r2SCAN+rVV10 run on a shorted capacitor of polar (Pca21) Hf0.5Zr0.5O2 (001) between ZrN(110) electrodes, 8 cation planes thick, ordered alloy, rock-salt ZrN strained to fit the film, abrupt single-domain model, polarization counted from cubic fluorite, at the interface that the polarization points toward (remark: not checked against measurements; the electrode is strained by up to 6.4%; an electrode reconstructed; the film reconstructed here) finished: interfacial Hf–N contact density (Hf in the film, N in the electrode) = 5.0 per nm², shortest Hf(film)–N(electrode) distance = 2.18 Å, average Hf(film)–N(electrode) contact distance = 2.21 Å, areal number density of zirconium–zirconium contacts between film and electrode = 18.9 per nm², shortest contact length between film Zr and electrode Zr atoms = 2.96 Å, average Zr(film)–Zr(electrode) contact distance = 3.35 Å